Simulation summary

- PdZrHfS6 [P1], +1% equibiaxial strain in (010): rev-vdW-DF2 effective mass of electrons 0.40 m_0
- BeNaKGeCl6 [R3]: optB88-vdW calculated E_g^dir 4.308 eV
- SnAuScS3 [Cmcm], at the lattice parameters of YAuSnS3: GGA-PBEsol effective mass of electrons 0.37 m_0
- MgZrZn [P4/nmm], +3% shear strain between [100] and [001]: HSE calculated bandgap energy 0.0 eV
- Mn5GaAl4 [P4/mmm]: LAK (remark: doubtful: it includes the strain energy of another functional's geometry) enthalpy of formation -0.2 eV atom⁻¹
- Ga4SbSe3 [I4/mmm]: r²SCAN compression modulus 67 GPa
- Mo3TiS2Te6 [P3m1], 3 GPa: M06-SX calculated bandgap energy 0.0 eV
- Ca4HfPtO8 [P2/m], -1.5% biaxial strain in the (010) plane: r²SCAN length of lattice vector a 5.642 Å, lattice constant b 3.272 Å, c lattice constant 9.547 Å, theoretical density 6.235 g/cm³, mean NN distance 2.133 Å, minimum distance from Hf to its nearest neighbors 2.039 Å